Calculated properties

| Crystal | Symmetry | Theory | Remark | Top optical phonon [cm⁻¹] |
|---|---|---|---|---|
| vanadium dioxide fluoride | Cc, no. 9 | r2SCAN+rVV10 | without LO-TO splitting | 1042 |
| Fr2SiF6 | Fm-3m | HSE06 hybrid DFT | without LO-TO splitting | 720 |
| AlGaHgSe4 | I-4, no. 82 | r2SCAN+rVV10 | without LO-TO splitting | 369 |
| USc2O6 | P-31m, no. 162 | r2SCAN meta-GGA | without LO-TO splitting | 745 |
| orthorhombic CaTiO3 | Pnma | r2SCAN meta-GGA | without LO-TO splitting | 813 |
| ZnNa2GeS4 | C2/c, no. 15 | r2SCAN meta-GGA | without LO-TO splitting | 433 |
| SnBaK2S4 | Cm, no. 8 | r2SCAN+rVV10 | without LO-TO splitting | 336 |
| Ti2NdLiO6 | Pbcm, no. 57 | r2SCAN meta-GGA | without LO-TO splitting | 880 |